1. amorphous multicomponent oxide with In, Ga and Zn cations in a mole ratio of 1:1:4, Ga atom (with a share of the trapped electrons; neighbours O at 1.89, 1.92 and 1.92 Å; nearest metal Zn at 2.57 Å; 1.57 Å from the defect) at an O vacancy (charge 0; the missing O was bonded to 1 In, 1 Ga and 2 Zn; nearest metals Ga at 1.6 Å, Zn at 1.7 Å, In at 2.1 Å, Zn at 2.6 Å and Ga at 3.3 Å): r²SCAN (remark: a learned potential made the glass) gain of s electrons in the atom's sphere (relative to the same atom without the defect) 0.09
2. amorphous InGaZnO4 with a low mass density of 5.53 g cm⁻³, Zn atom (with a share of the trapped electrons; neighbours O at 1.98 and 1.98 Å; H at 1.94 Å; nearest metal Ga at 2.49 Å; 1.23 Å from the defect) at an O vacancy holding one H (charge -1; as H on metal; the missing O was bonded to 1 Ga and 2 Zn; nearest metals Zn at 1.2 Å, Zn at 1.8 Å, Ga at 1.9 Å, Zn at 3.3 Å and Ga at 3.8 Å): r²SCAN (remark: a learned potential made the glass; it may ionize in a larger cell; metals trap two of the electrons, and in HSE06 such forms are almost never as stable as charge +1) gain of s electrons in the atom's sphere (relative to the same atom without the defect) 0.07
3. amorphous Ga-Zn oxide (Ga:Zn = 1:2), Zn atom (with a share of the trapped electrons; neighbours O at 2.02, 2.03 and 2.16 Å; nearest metal Zn at 2.34 Å; 2.7 Å from the defect) at interstitial H (charge -1; as a hydroxyl; nearest metals Zn at 2.4 Å, Zn at 2.4 Å, Zn at 2.4 Å, Zn at 2.7 Å and Ga at 2.9 Å): r²SCAN (remark: a learned potential made the glass; it may ionize in a larger cell; metals trap two of the electrons, and in HSE06 such forms are almost never as stable as charge +1; includes a lasting rearrangement of the glass) gain of s electrons in the atom's sphere (relative to the same atom without the defect) 0.10
4. amorphous oxide of Ga and Zn in the atomic ratio 1:5, Ga atom (with a share of the trapped electrons; neighbours O at 1.91, 1.97 and 1.97 Å; nearest metal Zn at 2.44 Å; 1.59 Å from the defect) at an O vacancy (charge 0; the missing O was bonded to 1 Ga and 3 Zn; nearest metals Ga at 1.6 Å, Zn at 1.7 Å, Zn at 2.6 Å, Zn at 2.8 Å and Ga at 3.2 Å): r²SCAN (remark: a learned potential made the glass) gain of s electrons in the atom's sphere (relative to the same atom without the defect) 0.12